Simulation summary

TM predicts that the (010) surface of SnBiSe3 (P21/m) (8.1 Å film) has an ionization potential of 5.00 eV. PBEsol predicts that a neutral P monovacancy (3-fold site) in Ni₃Ca₂P₄ (P4̄m2) (36-atom cell, from the pure elements) has a defect formation enthalpy ΔHf of 2.18 eV. r2SCAN predicts that a neutral Bi antisite on the Se site in Bi₂Se₃ (bismuth selenide) (R3̄c) (30-atom cell) (remark: doubtful: the moment doesn't fit the electron count, so bands are partly filled on this k-mesh) has a total magnetization of the cell of 0.753 Bohr magnetons and a maximum site-projected spin moment of 0.178 Bohr magnetons. PBEsol+DMFT gives PbNiSr₃O₆ (R3̄c) a maximum dynamically screened moment of a d shell in the paramagnetic state of 1.864 Bohr magnetons and a max. instantaneous d moment of 1.904 Bohr magnetons. GW (G0W0@PBEsol) predicts that SnCs₂Br₂Cl₄ (I4/mmm) (remark: doubtful) has a computed widest band gap in the vicinity of the Fermi level of 4.304 eV. PET-OMat-S (machine-learned potential) gives the (110) surface of PtPd4Ni4 (I4/mmm) (11.3 Å film) a specific surface energy of 1.64 J/m2. HSE06 predicts that the GaTi₃N (101) surface (P4/mbm) (13.5 Å film) has an average DOS within approximately ±0.2 eV of the Fermi level of 0.524 states/eV per atom. r2SCAN predicts that the (110) surface of PtIn5 (I4/mcm) (7.0 Å film) has a vacuum work function of 4.09 eV. r2SCAN gives a Zn-on-Fe substitution in Fe₂LaKO₆ (P4/mmm) (1 in 8) (remark: doubtful) a spin polarization P close to the Fermi level of 44.38 %. HSE06 gives the SnLiAs (101̄1) surface (R3̄m) (14.4 Å film) a computed minimum vertical band gap of 0.967 eV. optB88-vdW gives the PdCa₃Ba (101̄0) surface (P6₃/mmc) (14.1 Å film) an average DOS within approximately ±0.2 eV of the Fermi level of 0.824 states/eV per atom. r2SCAN predicts that a S-on-N substitution (site 2 of 5) in TiZrHf₃N₅ (R3m) (1 in 20) (remark: doubtful) has an energy of substitution of 3.07 eV. r2SCAN gives CdMg₂HgTe₄ (Cm) a computed energy band gap of 0.94 eV. LDA gives a F-on-H substitution in NiLiH₃ (Pm3̄m) (1 in 24) an average DOS within approximately ±0.4 eV of the Fermi level of 0.153 states/eV per atom. v2-sregTM predicts that the Cu₂PtFe (110) surface (P4mm) (9.5 Å film) has an average DOS within approximately ±0.2 eV of the Fermi level of 0.627 states/eV per atom, a spin polarization P close to the Fermi level of -36.72 % and a maximum site-projected spin moment of 3.051 Bohr magnetons. TM gives WMo₂ReB₈ (Pm) (remark: doubtful: it includes the strain energy of another functional's geometry) a mixing energy relative to MoWB₄ and ReMoB₄ in the R3m structure of -5.801 meV per atom. LDA gives a neutral Zn interstitial in CdZnTe2 (P3m1) (36-atom cell, from the pure elements) (remark: doubtful: it includes the strain energy of another functional's geometry) a defect formation enthalpy ΔHf of 1.46 eV. LAK predicts that Cs4Bi2O5 (Cm) has a conduction-band effective mass of 1.32 mₑ. PBEsol predicts that Bi₃AsSe₃O₄ (Amm2) has a formation energy per atom of -0.83 eV atom⁻¹. HSE06 predicts that a neutral Sc monovacancy in Zn₂ScGe (P4/mmm) (32-atom cell, from the pure elements) (remark: doubtful: it includes the strain energy of another functional's geometry) has a defect formation enthalpy ΔHf of 2.63 eV. SCAN+rVV10 predicts that an Al-on-In substitution (site 4 of 4) in ordered Sc₀.₂In₀.₈N (Cm) (1 in 12) (remark: doubtful: it includes the strain energy of another functional's geometry) has an energy of substitution of -2.87 eV. HSE06 gives Zn substituting for Fe in HfTaFe4 (F-43m) (1 in 16) (remark: doubtful) a total magnetization of the cell of 32.15 Bohr magnetons. optB88-vdW predicts that a Ba-on-Sr substitution in InCaSr₂N (P4/mmm) (1 in 12) (remark: doubtful: it includes the strain energy of another functional's geometry) has an energy of substitution of 0.37 eV. vdW-DF-cx gives the ZnLa₂Ca (001) surface (Immm) (12.3 Å film) an average DOS within approximately ±0.2 eV of the Fermi level of 1.380 states/eV per atom. PBEsol gives CuPdZrMg (F4̄3m) an average DOS within approximately ±0.2 eV of the Fermi level of 0.800 states/eV per atom, an avg. Fermi velocity vF of 3.894 10⁵ m/s, a GH of 40.94 GPa, a VRH Young's modulus of 110.5 GPa, a C11 of 159.7 GPa and a C12 of 104.0 GPa. HISS gives a neutral vanadium monovacancy (4-fold site) in V₄C₃ (Cmmm) (28-atom cell) an average DOS within approximately ±0.4 eV of the Fermi level of 0.400 states/eV per atom. vdW-DF-cx predicts that Mn substituting for Ir in Ca5Ir3O12 (P-62m) (1 in 6) (remark: doubtful: the cells may be in different spin or electronic states, so their differences needn't come from the stated change) has an average DOS within approximately ±0.4 eV of the Fermi level of 0.477 states/eV per atom. r2SCAN+D3(BJ) predicts that the Ba₂GeO₂S₂ (010) surface (P2₁/m) (9.2 Å film) has an EA of 2.43 eV. HSE06 gives the (0001) face of AmCl₃ (americium(III) chloride) (P6₃/m) (8.2 Å film) an ionization potential of 7.59 eV. PBEsol gives the (11-20) surface of YbHgSn (P63mc) (9.6 Å film) a specific surface energy of 0.89 J/m2. r2SCAN gives the AlNi₂P (010) surface (P2₁/c) (8.2 Å film) a specific surface energy of 1.55 J/m2. SOGGA predicts that a (101̄1)-cut slab of TaTi₂ (about 9 Å thick) has an average DOS within approximately ±0.2 eV of the Fermi level of 1.851 states/eV per atom.